Calculations on the reaction cyclo[C(CH2CH3)(O)CHCHCHCHCH]* → PhEt* + O* on Ru(0001) (PhEt: ethylbenzene) with harmonic transition-state theory on r2SCAN+rVV10//rev-vdW-DF2 (remark: the same calculation in rev-vdW-DF2 missed its lab check on barriers) yield a log10 of the forward rate constant in s⁻¹ (200 °C) of 9.2, a log10 of the forward rate constant in s⁻¹ (300 °C) of 9.9, a log10 of the forward rate constant in s⁻¹ (400 °C) of 10.4 and a log10 of the backward rate constant in s⁻¹ (300 °C, per site at unit coverages) of -4.7.
Calculations on the elementary step acac* + CH3OH* -> Hacac* + CH3O* on the Mo(321) surface (Hacac: acetylacetone (enol), acac: acetylacetonate) with harmonic transition-state theory on r2SCAN+rVV10//rev-vdW-DF2 (remark: the same calculation in rev-vdW-DF2 missed its lab check on barriers) yield a log10 of the forward rate constant in s⁻¹ (200 °C, per site at unit coverages) of 8.3, a log10 of the forward rate constant in s⁻¹ (300 °C, per site at unit coverages) of 9.0, a log10 of the forward rate constant in s⁻¹ (400 °C, per site at unit coverages) of 9.5 and a log10 of the backward rate constant in s⁻¹ (300 °C, per site at unit coverages) of 4.6.